{"formula": "the reaction CCHO* → CCO* + H* on Mo(321)", "xc": "harmonic transition-state theory on optB88-vdW//rev-vdW-DF2", "remark": "the same calculation in rev-vdW-DF2 missed its lab check on barriers", "log10 of the rate constant of the forward reaction in s⁻¹ at 200 °C": 5.3, "log10 of the rate constant of the forward reaction in s⁻¹ at 300 °C": 6.7, "log10 of the rate constant of the forward reaction in s⁻¹ at 400 °C": 7.7, "log₁₀(k_−1/s⁻¹), reverse step, per site with θ = 1 for each reacting adsorbate, T = 300 °C": 4.7}
{"formula": "1,3-cyclohexadiene dissociation (C6H8* → cyclo-CH₂CHCHCHCHCH* + H*) on Ir(211)", "case": "chd: 1,3-cyclohexadiene", "xc": "harmonic transition-state theory on optB88-vdW//rev-vdW-DF2", "remark": "the same calculation in rev-vdW-DF2 missed its lab check on barriers", "log10 of the rate constant of the forward reaction in s⁻¹ at 200 °C": 7.4, "log10 of the rate constant of the forward reaction in s⁻¹ at 300 °C": 8.3, "log10 of the rate constant of the forward reaction in s⁻¹ at 400 °C": 9.0, "log₁₀(k_−1/s⁻¹), reverse step, per site with θ = 1 for each reacting adsorbate, T = 300 °C": 4.1, "log10 of the reactive sticking coefficient at 300 °C": 0.0}